First-principles data

When HgSb2SeSCl2 [Cm, No. 8] is calculated with DFT-PBEsol, the mean atomic volume is 26.7 Å3/atom.
We ran DFT-PBEsol on LaLuV2O8 [I-4m2, No. 119] ((100) plane strained biaxially by -2.4%, remaining dimensions unchanged) and found that its electron effective mass is 1.11 mₑ.
When AgCd2AlSe4 [Pmm2, No. 25] is calculated with PET-MAD-S 1.6 (machine-learned potential), the mean atomic volume is 26.9 Å3/atom.
We ran DFT-PBEsol on W2RuNi2Si4 [P3m1, No. 156] and found that its mean atomic volume is 14.6 Å3/atom.